crystal & symmetry & theory & result & expt. \\
\hline
Sn5Ta4O15 & P-3m1 & r2SCAN meta-GGA & density 7.04 g/cm³; energy above competing phases 128 meV/atom; cohesive energy 6.06 eV/atom & - \\
ReB3 (rhenium triboride) & R-3m & r2SCAN meta-GGA & density 10.02 g/cm³; energy above competing phases 227 meV/atom; cohesive energy 6.65 eV/atom; states at Fermi level 0.36 per eV per atom & - \\
HfPtAs & F-43m & r2SCAN meta-GGA & density 12.44 g/cm³; energy above competing phases 323 meV/atom; cohesive energy 5.74 eV/atom; states at Fermi level 1.10 per eV per atom & - \\
Li2Y14SnSi15 & Pmm2 & r2SCAN meta-GGA & density 4.30 g/cm³; energy above competing phases 27 meV/atom; states at Fermi level 0.42 per eV per atom & - \\
PbHf2O6 & Pbcn & r2SCAN meta-GGA & density 9.58 g/cm³; energy above competing phases 36 meV/atom; cohesive energy 6.44 eV/atom & - \\
BaSrZrNbO6 & F-43m & r2SCAN meta-GGA & density 5.99 g/cm³; energy above competing phases 42 meV/atom; cohesive energy 6.61 eV/atom; states at Fermi level 0.22 per eV per atom & - \\
AlTe (aluminum monotelluride) & P-3m1 & r2SCAN+rVV10 & density 4.08 g/cm³; energy above competing phases 6 meV/atom; cohesive energy 3.56 eV/atom & - \\
sodalite-type tetracalcium trialuminate & - & GGA-PBEsol & density 2.60 g/cm³; energy above competing phases 62 meV/atom & density 2.5 g/cm³ (sodalite type, single crystal, directly measured density) \\
Zr8Co7Bi8 & F-43m & r2SCAN meta-GGA & density 9.94 g/cm³; energy above competing phases 43 meV/atom; cohesive energy 4.59 eV/atom; states at Fermi level 0.34 per eV per atom & - \\
KLiAgSbS4 & I-4 & r2SCAN+rVV10 & density 3.49 g/cm³; energy above competing phases 5 meV/atom; cohesive energy 3.36 eV/atom & - \\
Cu2ZnO4 & Fd-3m & r2SCAN meta-GGA & density 6.03 g/cm³; energy above competing phases -16 meV/atom; cohesive energy 3.88 eV/atom & - \\
Sc4Os2N & Fd-3m & r2SCAN meta-GGA & density 8.43 g/cm³; cohesive energy 6.00 eV/atom; states at Fermi level 0.534 per eV per atom & - \\
La6RhIr2 & C2/c & r2SCAN meta-GGA & density 7.34 g/cm³; energy above competing phases 29 meV/atom; cohesive energy 5.44 eV/atom; states at Fermi level 0.75 per eV per atom & - \\
omega-hafnium & - & r2SCAN meta-GGA & density 13.44 g/cm³; energy above competing phases 34 meV/atom; cohesive energy 6.33 eV/atom; states at Fermi level 0.67 per eV per atom & Hf (P63/mmc): cohesive energy 6.35 eV per atom (sublimation energy); Hf (hexagonal, P63/mmc): density 13.31 g/cm³ (298 K) \\
ZrSnO4 & Cmmm & r2SCAN meta-GGA & density 6.06 g/cm³; energy above competing phases 41 meV/atom; cohesive energy 6.15 eV/atom & - \\
cubic arsenic trioxide & - & r2SCAN+rVV10 & density 4.03 g/cm³; energy above competing phases 8 meV/atom; cohesive energy 4.23 eV/atom & density 3.8 g/cm³ (arsenolite), cohesive energy 4.1007 eV per atom (arsenolite, 0 K) \\
LiMgSb & P63mc & r2SCAN+rVV10 & density 3.52 g/cm³; energy above competing phases 76 meV/atom; cohesive energy 2.69 eV/atom & - \\
SrTa2O6 (strontium metatantalate) & P4/mmm & r2SCAN meta-GGA & density 7.35 g/cm³; energy above competing phases 27 meV/atom; cohesive energy 7.13 eV/atom & - \\
LaPtN & P42/mmc & r2SCAN meta-GGA & density 10.47 g/cm³; energy above competing phases 209 meV/atom; cohesive energy 5.84 eV/atom; states at Fermi level 0.34 per eV per atom & - \\
NaBiS2 (sodium bismuth sulfide) & P2/c & r2SCAN+rVV10 & density 5.30 g/cm³; energy above competing phases 12 meV/atom; cohesive energy 3.34 eV/atom & - \\
Yb4ZrN4 & R-3m & r2SCAN meta-GGA & density 9.95 g/cm³; energy above competing phases 12 meV/atom; cohesive energy 5.26 eV/atom; states at Fermi level 1.58 per eV per atom & - \\
Zn3BeO4 & Pmn21 & r2SCAN+rVV10 & density 5.45 g/cm³; energy above competing phases 20 meV/atom; cohesive energy 4.53 eV/atom & - \\
LaPd3Se4 & Pm-3n & r2SCAN meta-GGA & density 7.25 g/cm³; energy above competing phases -10 meV/atom; cohesive energy 4.29 eV/atom; states at Fermi level 0.41 per eV per atom & - \\
LaIn3(BO3)4 & R32 & r2SCAN meta-GGA & density 5.16 g/cm³; energy above competing phases 20 meV/atom; cohesive energy 6.00 eV/atom & - \\